Relaxed structures from a DFT study of interstitial W in Ga3AlP4 (P-43m)

They can include metastable forms and reference structures, such as a clean host or a free molecule. Learned potentials proposed many of the starting structures, and made any amorphous part.

A periodic cell (Al6Ga18P24W), relaxed in DD-RSH-CAM:
49
Lattice="-5.4595 -5.4595 5.4595 -5.4595 5.4595 5.4595 -5.4595 0 -10.9189" pbc="T T T"
Ga -8.158 0.027 -8.207
P -6.814 1.378 -6.814
Ga -8.304 -2.634 -5.571
Al -5.48 0.005 -5.439
Ga -8.188 2.753 -5.45
P -9.549 -4.117 -4.106
P -12.286 -1.36 -4.087
P -6.813 -1.376 -4.107
P -9.56 1.369 -4.095
P -12.262 4.1 -4.098
Ga -10.91 -2.751 -2.756
Ga -8.165 -0.005 -2.761
Ga -2.706 0.029 -2.762
Ga -13.655 -0.007 -2.704
Ga -10.942 2.7 -2.718
Ga -5.348 -2.627 -2.62
P -9.496 -1.419 -1.434
P -6.824 1.369 -1.369
P -4.022 -1.296 -1.299
P -12.271 1.331 -1.326
P -9.612 4.037 -1.299
Al -10.824 -0.086 -0.102
Ga -8.172 -2.754 -0.021
Al -16.349 -0.009 -0.008
Al -5.482 0.02 0.013
Ga -8.19 2.702 0.024
P -12.252 -1.318 1.333
P -9.595 1.329 1.336
P -9.563 -4.085 1.353
P -6.841 -1.357 1.354
W -12.298 1.379 1.381
P -4.095 1.369 1.357
P -6.814 4.096 1.352
Ga -10.926 -2.706 2.723
Ga -5.486 -2.743 2.696
Ga -8.225 -0.005 2.726
Ga -5.469 2.722 2.727
Ga -13.748 -0.107 2.838
P -4.161 -1.294 4.029
P -6.808 -4.104 4.1
P -9.555 -1.376 4.101
P -12.257 1.352 4.091
P -6.836 1.353 4.09
P -4.102 4.079 4.091
Al -10.91 -0.009 5.439
Ga -8.177 -2.731 5.456
Al -5.484 0.021 5.481
Ga -8.164 2.708 5.492
P -9.559 1.345 6.824

A periodic cell (Al6Ga18P24W, charge -1, net moment 1 μB), relaxed in DD-RSH-CAM:
49
Lattice="-5.4595 -5.4595 5.4595 -5.4595 5.4595 5.4595 -5.4595 0 -10.9189" pbc="T T T"
P -6.815 1.371 -6.813
Ga -8.315 -2.656 -5.587
Al -5.486 -0.004 -5.434
Ga -8.185 2.743 -5.445
P -9.544 -4.116 -4.116
P -12.279 -1.36 -4.086
P -6.814 -1.401 -4.107
P -9.563 1.357 -4.097
P -4.106 1.365 -4.106
P -12.248 4.1 -4.085
Ga -10.902 -2.763 -2.755
Ga -8.161 -0.011 -2.764
Ga -2.693 0.035 -2.756
Ga -13.662 -0.011 -2.714
Ga -10.94 2.679 -2.707
Ga -5.33 -2.646 -2.611
P -9.494 -1.424 -1.434
P -6.823 1.361 -1.366
P -4.019 -1.276 -1.3
P -12.285 1.323 -1.321
P -9.617 4.028 -1.296
Al -10.824 -0.083 -0.101
Ga -8.173 -2.77 -0.029
Al -16.354 -0.009 -0.012
Al -5.471 0.022 0.021
Ga -8.2 2.686 0.022
P -6.848 -1.355 1.343
P -12.254 -1.319 1.334
P -9.598 1.324 1.348
P -6.822 4.095 1.344
W -12.301 1.36 1.386
P -4.094 1.385 1.356
Ga -10.931 -2.716 2.719
Ga -5.483 -2.712 2.694
Ga -8.22 -0.012 2.731
Ga -2.704 0.03 2.702
Ga -5.467 2.745 2.727
Ga -13.762 -0.089 2.853
P -4.16 -1.275 4.027
P -6.798 -4.085 4.101
P -9.564 -1.374 4.097
P -12.242 1.352 4.086
P -6.841 1.37 4.085
P -4.098 4.082 4.099
Al -10.904 -0.009 5.448
Ga -8.179 -2.709 5.453
Al -5.496 0.025 5.468
Ga -8.162 2.74 5.491
P -9.557 1.363 6.821

A periodic cell (Al6Ga18P24W, charge +4, net moment 2 μB), relaxed in DD-RSH-CAM:
49
Lattice="-5.4595 -5.4595 5.4595 -5.4595 5.4595 5.4595 -5.4595 0 -10.9189" pbc="T T T"
Ga -8.155 0.037 -8.222
P -6.79 1.35 -6.811
Ga -8.279 -2.518 -5.672
Ga -8.198 2.73 -5.494
Al -10.879 5.395 -5.458
Al -5.455 0.031 -5.416
P -9.428 -4.129 -4.093
P -12.25 -1.36 -4.084
P -6.821 -1.416 -4.079
P -4.06 1.347 -4.081
P -9.532 1.354 -4.101
P -12.243 4.085 -4.053
Ga -10.916 -2.74 -2.744
Ga -8.18 0.022 -2.727
Ga -2.651 0.028 -2.712
Ga -10.922 2.675 -2.732
Ga -5.225 -2.545 -2.618
P -9.461 -1.451 -1.44
P -6.802 1.355 -1.377
P -12.301 1.322 -1.272
P -3.977 -1.264 -1.236
P -9.671 3.963 -1.214
Al -10.79 -0.157 -0.116
Ga -8.16 -2.752 0.009
Al -5.466 0.033 0.041
Ga -8.14 2.685 0.036
P -6.826 -1.371 1.342
P -12.262 -1.331 1.368
P -9.629 1.32 1.372
W -12.369 1.365 1.447
P -4.084 1.378 1.365
P -6.817 4.095 1.362
Ga -5.483 -2.768 2.697
Ga -5.46 2.713 2.719
Ga -10.855 -2.727 2.764
Ga -8.188 -0.065 2.764
Ga -13.756 -0.291 2.931
P -4.203 -1.255 3.988
P -12.231 1.328 4.012
P -9.519 -1.399 4.126
P -6.838 1.363 4.067
P -4.104 4.06 4.094
P -6.756 -4.095 4.153
Ga -8.149 -2.747 5.488
Al -10.86 -0.058 5.468
Al -5.495 0.041 5.473
Ga -8.129 2.694 5.501
P -9.539 1.353 6.827
Ga -8.225 -0.067 8.194

A periodic cell (Al6Ga18P24W, charge +6), relaxed in DD-RSH-CAM with forces of up to 0.12 eV/Å left:
49
Lattice="-5.4595 -5.4595 5.4595 -5.4595 5.4595 5.4595 -5.4595 0 -10.9189" pbc="T T T"
P -6.8 1.307 -6.847
Ga -8.198 2.511 -5.451
Ga -8.203 -2.464 -5.448
Al -5.467 0.023 -5.405
P -9.54 -4.119 -4.106
P -9.597 1.306 -4.051
P -6.784 -1.345 -4.041
Ga -10.77 2.926 -2.894
Ga -5.434 -2.72 -2.704
Ga -8.143 0.023 -2.709
Ga -2.774 -0.006 -2.711
Ga -11.08 -2.538 -2.554
Ga -5.264 2.559 -2.531
P -9.472 -1.382 -1.369
P -4.127 -1.335 -1.356
P -6.779 -4.05 -1.323
P -14.993 -1.322 -1.313
P -12.317 1.347 -1.331
P -6.849 1.383 -1.334
P -9.597 4.072 -1.275
W -13.655 0.03 0.008
Al -10.692 0.01 0.016
Al -5.469 0.003 0.007
Al -0.246 0.008 0.005
Ga -8.165 2.731 0.046
Ga -8.143 -2.718 0.061
P -9.543 -4.083 1.338
P -12.328 -1.321 1.338
P -1.468 -1.386 1.391
P -6.808 -1.332 1.375
P -9.528 1.396 1.415
P -4.087 1.376 1.351
P -6.844 4.157 1.378
Ga -5.666 2.56 2.548
Ga -5.505 -2.72 2.724
Ga -8.162 -0.007 2.733
Ga -2.793 0.021 2.733
Ga -13.643 0.007 2.995
P -6.867 -4.064 4.067
P -9.554 -1.302 4.105
P -4.159 -1.342 4.064
P -6.852 1.383 4.138
Ga -8.233 -2.73 5.432
Al -5.475 0.027 5.426
Ga -8.255 2.738 5.418
Al -10.93 -0.009 5.47
P -6.804 -1.386 6.754
P -9.62 1.409 6.804
Ga -8.214 0.008 7.945

A periodic cell (Al6Ga18P24W, charge +5, net moment 1 μB), relaxed in DD-RSH-CAM with forces of up to 0.20 eV/Å left:
49
Lattice="-5.4595 -5.4595 5.4595 -5.4595 5.4595 5.4595 -5.4595 0 -10.9189" pbc="T T T"
P -6.801 1.316 -6.839
Ga -8.199 -2.5 -5.468
Al -5.463 0.019 -5.41
Ga -8.19 2.543 -5.442
P -9.568 -4.108 -4.098
P -6.791 -1.351 -4.056
P -9.591 1.315 -4.059
Ga -10.793 2.874 -2.843
Ga -5.437 -2.722 -2.709
Ga -8.146 0.019 -2.716
Ga -2.771 -0.006 -2.711
Ga -11.043 -2.579 -2.589
Ga -5.298 2.604 -2.581
P -9.483 -1.375 -1.372
P -4.128 -1.335 -1.351
P -6.788 -4.056 -1.331
P -15.018 -1.33 -1.32
P -12.288 1.365 -1.341
P -6.842 1.386 -1.345
P -9.585 4.08 -1.284
Ga -8.151 -2.718 0.046
W -13.67 0.029 0.006
Al -10.725 0.01 0.008
Al -5.476 0.007 0.008
Al -0.232 0.009 0.018
Ga -8.162 2.732 0.04
P -9.541 -4.085 1.342
P -12.287 -1.328 1.35
P -1.453 -1.391 1.405
P -6.816 -1.337 1.376
P -9.533 1.395 1.402
P -4.092 1.375 1.357
P -6.838 4.152 1.38
Ga -5.635 2.59 2.587
Ga -5.503 -2.722 2.726
Ga -8.169 0.002 2.729
Ga -2.788 0.02 2.739
Ga -13.63 -0.007 2.954
P -6.869 -4.068 4.074
P -9.553 -1.306 4.102
P -4.161 -1.339 4.071
P -6.852 1.381 4.14
Ga -8.234 -2.726 5.438
Al -5.481 0.023 5.438
Ga -8.249 2.742 5.432
Al -10.931 -0.007 5.465
P -6.816 -1.381 6.772
P -9.616 1.402 6.804
Ga -8.209 0.025 7.984

A periodic cell (Al6Ga18P24W, charge -2, net moment 2 μB), relaxed in DD-RSH-CAM:
49
Lattice="-5.4595 -5.4595 5.4595 -5.4595 5.4595 5.4595 -5.4595 0 -10.9189" pbc="T T T"
Ga -8.174 -0.01 -8.192
P -6.85 1.351 -6.79
Ga -8.185 -2.669 -5.462
Al -5.458 -0.004 -5.47
Ga -8.178 2.799 -5.469
Al -10.914 0.001 -5.449
P -9.589 -4.048 -4.088
P -12.263 -1.371 -4.089
P -6.806 -1.344 -4.086
P -4.065 1.325 -4.113
P -9.522 1.364 -4.134
Ga -10.897 2.716 -2.791
Ga -10.94 -2.739 -2.669
Ga -8.201 -0.003 -2.734
Ga -2.685 -0.023 -2.749
Ga -5.454 2.616 -2.703
P -6.81 -4.069 -1.351
P -4.08 -1.357 -1.384
P -12.243 1.415 -1.372
P -9.571 4.088 -1.378
P -9.554 -1.351 -1.346
P -6.842 1.316 -1.319
Ga -8.186 -2.717 0.003
W -13.643 -0.11 -0.012
Al -10.891 0.012 0.029
Al -5.455 -0.041 -0.001
Ga -8.19 2.759 -0.007
P -4.068 1.318 1.316
P -6.788 4.07 1.35
P -6.831 -1.357 1.38
P -9.535 1.391 1.358
P -12.08 -1.294 1.539
Ga -5.46 -2.726 2.735
Ga -8.23 -0.022 2.741
Ga -5.459 2.613 2.704
Ga -10.91 2.732 2.72
Ga -13.618 -0.007 2.773
P -6.839 -4.068 4.091
P -9.585 -1.385 4.107
P -4.108 -1.343 4.086
P -6.851 1.32 4.108
Al -5.486 -5.436 5.427
Ga -8.184 -2.701 5.458
Al -10.915 0.003 5.461
Ga -8.184 2.743 5.452
P -9.558 1.393 6.81
P -6.815 4.106 6.802
Ga -8.214 -0.014 8.142
P -9.765 -1.283 9.374
